First-principles data

ωB97X-D3(BJ) predicts that the product complex of the gas-phase ligand exchange TiH2F2 + SiH4 → TiH3F + SiH3F (singlet) has a d(Si–F) for the bond formed by the reaction of 1.61 Å and a Mayer bond order (MBO) of the Si–F bond created during the reaction of 1.09.
HSE06 (partly with r²SCAN force constants) + T-matrix predicts that an Ag_{Al} center in aluminium nitride (defect charge of -2) (remark: not checked against measurements; the defect's scattering is probably a little low; a charged defect's resonance can depend on the cell's size; from a small supercell, whose images affect the defect strongly) has a minimum resonant phonon-scattering frequency, sharp or broad, from the phase shifts δ(ω) of 2.6 THz.
HISS predicts that Si_C near the 4H-SiC(11-20)/SiO2 interface (0.5 Å into the 4H-SiC from interface 1, at a site bonded to 4 Si, Fermi level at the VBM of 4H-SiC, against Si and graphite) (remark: one site in one model; not checked against measurements) has a defect formation energy in charge state +2 of 1.62 eV and a defect formation energy in charge state 0 of 3.76 eV.
r²SCAN-D4/SMD//B3LYP-D4 predicts that the aqueous cleavage of the Si-As bond of SiH2(OH)-AsH2 (a cluster model of arsenic-doped silicon) by acid hydrolysis with H3O⁺ (3 added explicit waters, c(etchant) = 1 mol/L, along the associative path) (remark: this method missed its lab check; the change with temperature is unreliable; probably too high, as the hydronium must stay beside the bond) has a log10 of the Eyring rate constant per bond (s⁻¹) at 80 °C and 1 M etchant of 0.5 and a log10 of the Eyring rate constant per bond (s⁻¹) at 160 °C and 1 M etchant of 1.0.